Calculated properties

We ran optPBE-vdW on Mg2SrH6 (space group P-31m) ((11-20) biaxial strain, ε = -2.25%) and found that its lowest optical phonon at the zone centre (negative if imaginary) is 93.72 cm⁻¹.
We ran MS1 on SnCa2GeS4 (space group P2/m) (with the lattice vectors of Ca2SnGeSe4) and found that its calculated band gap is 1.63 eV.
We ran GGA-PBEsol on Ga2RhMg3 (space group Immm) (-2% [100] uniaxial strain) (remark: without LO-TO splitting) and found that its top optical phonon is 303 cm-1.
We ran rVV10 on bismuth diselenide (space group P-1) and found that its volume is 30.7 Å³/atom.
We ran GGA-PBEsol on Ti2LiSb3 (space group P-4m2) and found that its resistivity times mean free path, ρλ (in the basal plane) is 18.83 10⁻¹⁶ Ω m², its resistivity times mean free path, ρλ (along c) is 24.16 10⁻¹⁶ Ω m², its Poisson's ratio (Hill average) is 0.273, its longitudinal speed of sound in a polycrystal is 4.726 km/s, its transverse speed of sound in a polycrystal is 2.642 km/s and its elastic Debye temperature is 324.4 K.
We ran DFT-LDA on InAl3Te4 (space group I-42m) and found that its calculated band gap is 0.00 eV.
We ran r²SCAN on GaIn3P3As (space group Cm) and found that its lattice constant a is 13.69 Å, its lattice constant b is 4.125 Å, its lattice constant c is 7.168 Å, its density is 4.846 g/cm³, its mean distance to the nearest neighbour is 2.478 Å and its β of the conventional cell is 99.87 °.
We ran GGA-PBEsol on AuRb2Cs2I2Br (space group Cmmm) and found that its shear modulus (Hill average) is 5.07 GPa, its Young's modulus (Hill average) is 13.17 GPa, its highest zone-centre vibration of the computed cell is 85.86 cm⁻¹, its energy of mixing from Cs2Rb2AuBr3 and Cs2Rb2AuI3 in the Cmmm structure is 6.398 meV/atom, its Poisson's ratio (Hill average) is 0.300 and its longitudinal speed of sound in a polycrystal is 2.060 km/s.